Calculated properties

With Stillinger-Weber (force field), we obtain for Zn2STe (R3m) (+2.25% uniaxial strain along [0001]) a volume of 24.6 Å³ per atom.